Simulation summary

Task: estimate the r2SCAN result for an orthorhombic iron(II) disulfide(010) slab (S termination above Fe).
Answer: outward relaxation of surface S atoms relative to the slab center 0.01 angstrom

Q: What does HSE06 give for a half-Heusler RhScTe(111) slab (half a plane of Te termination above Sc, from the bulk band edges)?
A: The E_vac − E_CBM is 3.5 eV.

Task: estimate the r²SCAN with HSE06 band edges result for a N substitutional on O in HfCa6O8 (space group Fm-3m) (24e (0.22, 0, 0), under optimal growth conditions for forming this defect).
Answer: formation energy E_f of the defect with charge +3 for a Fermi level at the top of the valence band -0.53 eV, formation energy E_f of the defect with charge +2 for a Fermi level at the top of the valence band 0.20 eV, formation energy E_f of the defect with charge +1 for a Fermi level at the top of the valence band 0.94 eV, formation energy E_f of the defect with charge 0 for a Fermi level at the top of the valence band 2.36 eV and formation energy E_f of the defect with charge -1 for a Fermi level at the top of the valence band 4.75 eV

Q: What does r2SCAN give for a dilute solid solution of tellurium in hexagonal SnMn3 (remark: it replaces Sn; with a chemical potential of -0.16 eV for the replaced atom)?
A: The enthalpy of solution from the pure element is 0.19 eV.

Q: What does r²SCAN+rVV10 with HSE06 band edges give for a missing O atom in Sr4As2O (space group I4/mmm) (optimal growth conditions for forming the defect) (remark: further charges may be stable)?
A: The formation energy E_f of the defect with charge +2 for a Fermi level at the top of the valence band is -0.91 eV, the formation energy E_f of the defect with charge +1 for a Fermi level at the top of the valence band is -0.87 eV and the formation energy E_f of the defect with charge 0 for a Fermi level at the top of the valence band is 0.71 eV.

Q: What does r²SCAN+rVV10 give for a random solid solution of SnTe0.625S0.375 (space group Pnma)?
A: The atomic volume is 30 A^3/atom.

Q: What does r2SCAN give for a NbCuF6(110) slab (space group Fm-3m) (2 F termination above CuNbF2, from the bulk band edges)?
A: The E_vac − E_CBM is 4.4 eV.

Task: estimate the r2SCAN result for a CuLu3O6(012) slab (space group P-1) (O termination above O and LuO).
Answer: lowest empty surface level below the bottom of the conduction band 0.41 eV and directionally averaged tensile surface stress 2.8 N/m

Task: estimate the r2SCAN result for a lithium copper vanadate(123) slab (space group Imma) (O termination above half a plane of Li, V, 2 O, O, O, LiCu2 and O).
Answer: lowest empty surface level below the bottom of the conduction band 0.25 eV and directionally averaged tensile surface stress 0.7 N/m

Q: What does r²SCAN+rVV10 with HSE06 band edges give for C14H12Ag2N8S2 (space group Aea2) (remark: only lower bounds)?
A: The n-type Fermi-level limit below the conduction band edge is 0.44 eV.

Task: estimate the r2SCAN result for a random solid solution of Mn0.25Be0.75Se (space group F-43m).
Answer: site-averaged size of the atomic-sphere spin moment on manganese 4.21 Bohr magnetons

Task: estimate the r²SCAN+rVV10 result for SnMg2Br6 (space group P-31m).
Answer: monolayer IP 6.53 eV, single-layer electron affinity 3.11 eV, layer thickness between outermost atomic planes 3.09 angstrom, single-layer strain on separation from the parent crystal 0.0 %, stacking period per layer in the parent crystal 6.34 angstrom and minimum interlayer atom–atom distance 3.77 angstrom

Task: estimate the HSE06 result for a C substitutional on S next to an O substitutional on S in 2H-molybdenum disulphide (space group P63/mmc) (remark: C_S–O_S(-1) has its parts in two layers).
Answer: pairing energy (C_S¹⁻ + O_S⁰ -> (C_S-O_S)¹⁻, positive means attraction) -0.03 eV

Q: What does r²SCAN with HSE06 band edges give for a Cl substitutional on O in potassium metatitanate (space group Cmcm) (Wyckoff 4c, x = 0, y = 0.84, z = 0.25)?
A: The number of unpaired electrons in the +1 charge state is 0.00, the number of unpaired electrons in the 0 charge state is 1 and the number of unpaired electrons in the -1 charge state is 0.00.

Task: estimate the HSE06 result for the (001) surface of Sr3Al2N4 (space group Pnna) (ending in 2 Sr over Sr, from the bulk band edges).
Answer: E_vac − E_CBM -0.3 eV

Q: What does r2SCAN give for a neutral missing Mg atom in normal spinel magnesium orthostannate (Mg-rich)?
A: The unrelaxed E_form is 10.75 eV and the change in net magnetic moment is 2 Bohr magnetons.